{"formula": "CaEr2O4", "sg": "Pnma", "xc": "HSE", "remark": "4f levels left out", "calculated smallest valence-to-conduction band separation at the same k-point [eV]": 5.39}
{"formula": "RbRhS₂O₈", "sg": "C2/m", "xc": "HSE", "calculated smallest valence-to-conduction band separation at the same k-point [eV]": 3.47}
{"formula": "perovskite KVF3", "sg": "Pm-3m", "xc": "GGA-PBE", "net magnetization [μB/atom]": 0.00}
{"formula": "AsSeI", "sg": "P3m1", "xc": "r²SCAN", "volumetric mass density [g/cm^3]": 5.16, "E_compound − E_competing phases [meV per atom]": 52, "cohesive energy of the solid [eV atom⁻¹]": 2.35}
{"formula": "Ir₂Sr₂Rb₂O₉", "sg": "P3", "xc": "r²SCAN", "net magnetization [μB/atom]": 0.00}
{"formula": "FeLuSi", "sg": "Pnma", "xc": "r²SCAN", "largest local moment [μB]": 2.63, "spontaneous magnetization [T]": 0.00, "magnitude of the spin polarization at the Fermi level [%]": 0.0}
{"formula": "BeClF", "sg": "P2₁2₁2₁", "xc": "r²SCAN", "net magnetization [μB/atom]": 0.00}
{"formula": "MoSiI₂Br₅", "sg": "P2₁", "xc": "r2SCAN+U+rVV10", "largest local moment [μB]": 2.28, "spontaneous magnetization [T]": 0.00, "energy by which FM order is favored over the best competing order [meV per magnetic atom]": -116}
{"formula": "BaHAt", "sg": "Pnma", "xc": "r2SCAN+rVV10", "calculated smallest valence-to-conduction band separation at the same k-point [eV]": 3.49}
{"formula": "AuPd₂Gd", "sg": "P4/mmm", "xc": "r²SCAN", "E_f [eV atom⁻¹]": -0.82}
{"formula": "MoAlNaO₅", "sg": "C2/c", "xc": "GGA-PBE", "volumetric mass density [g/cm^3]": 3.62, "E_compound − E_competing phases [meV per atom]": 113, "cohesive energy of the solid [eV atom⁻¹]": 5.54}
{"formula": "KLiMn2O5", "sg": "P1", "xc": "GGA-PBEsol", "volumetric mass density [g/cm^3]": 3.58}